[PBEsol (partly with r2SCAN force constants) + T-matrix and Boltzmann transport] 4H-silicon carbide, substitutional sodium on the carbon site, 4H polytype, C(h) site, +2 charge state, 1 unpaired electron, off-site Na akin to an interstitial adjacent to a vacancy, 1×10^20 cm⁻³ defects, no phonon–carrier scattering (remark: the same calculation in r2SCAN missed its lab check on dopants that give free carriers; the defect's scattering is probably a little low; leaves out scattering by the defect's spin or reorientation; may not be converged in the phonon mesh; from a small supercell, whose images affect the defect strongly; rough, as a distortion around the defect is nearly unstable; sensitive to a small gap between the defect's levels): lattice thermal conductivity at 300 K (perpendicular to c) = 134 W/(m K), lattice thermal conductivity at 300 K (along c) = 130 W/(m K)